DFT results

[the study of doping limits (r2SCAN+rVV10, against HSE06's band edges)] Tl2CdGeTe4 (space group I-42m, tetragonal): n-type doping limit below the conduction band minimum = 0.01 eV, EF − EV at the p-type doping limit = -0.09 eV
[the study of doping limits (r2SCAN+rVV10, against HSE06's band edges)] Cs2Zn3S4 (space group Ibam): n-type doping limit below the conduction band minimum = 0.97 eV, EF − EV at the p-type doping limit = 0.57 eV
[the study of doping limits (r2SCAN, against HSE06's band edges)] ScInO3 (space group R-3, rhombohedral): n-type doping limit below the conduction band minimum = 0.34 eV, EF − EV at the p-type doping limit = 0.95 eV
[the study of doping limits (r2SCAN, against HSE06's band edges)] Y2O3 (space group R-3c): n-type doping limit below the conduction band minimum = -0.08 eV, EF − EV at the p-type doping limit = 0.72 eV
[the study of doping limits (r2SCAN+rVV10, against HSE06's band edges)] Hg3CdS4 (space group I-42m, tetragonal): n-type doping limit below the conduction band minimum = -0.76 eV, EF − EV at the p-type doping limit = -0.09 eV, lower of the n-type and p-type doping limits = -0.76 eV
[the study of doping limits (r2SCAN, against HSE06's band edges)] Ga3AlN4 (space group Pm, monoclinic): n-type doping limit below the conduction band minimum = -0.84 eV, EF − EV at the p-type doping limit = 0.27 eV, lower of the n-type and p-type doping limits = -0.84 eV
[the study of doping limits (r2SCAN+rVV10, against HSE06's band edges)] Ca2Cd3Se5 (space group I-4m2, tetragonal): n-type doping limit below the conduction band minimum = -0.28 eV, EF − EV at the p-type doping limit = 0.34 eV, max(n-type doping limit below CBM, p-type doping limit above VBM) = 0.34 eV
[the study of doping limits (r2SCAN, against HSE06's band edges)] chalcopyrite MgSiP2 (space group I-42d): n-type doping limit below the conduction band minimum = -0.437 eV, EF − EV at the p-type doping limit = 0.29 eV